LAK on r2SCAN geometries gives an In atom (bonded to 6 O; 2.48 Å from the defect) at interstitial H (charge +1; as a hydroxyl; nearest metals Zn at 2.4 Å, In at 2.5 Å, Zn at 2.6 Å, Ga at 3.3 Å and Ga at 3.7 Å) in amorphous InGaZnO4 with a low mass density of 4.75 g cm⁻³ (remark: such values missed their lab check, which had only other elements; a learned potential made the glass) a quadrupole coupling C_Q of ¹¹⁵In of 258 MHz.